Simulation summary

According to r2SCAN+rVV10, S2W (space group P63/mmc, no. 194) (2H polytype, in tension along [0001], other stresses relaxed) has a distance between the W-S neighbours that the load stretches most (at 0% tensile strain) of 2.406 Å, a distance between the W-S neighbours that the load stretches most (at 1% tensile strain) of 2.407 Å, a distance between the W-S neighbours that the load stretches most (at 2.5% tensile strain) of 2.407 Å, a distance between the W-S neighbours that the load stretches most (at 5% tensile strain) of 2.407 Å, a distance between the W-S neighbours that the load stretches most (at 7.5% tensile strain) of 2.408 Å and a distance between the W-S neighbours that the load stretches most (at 8.8% tensile strain) of 2.408 Å.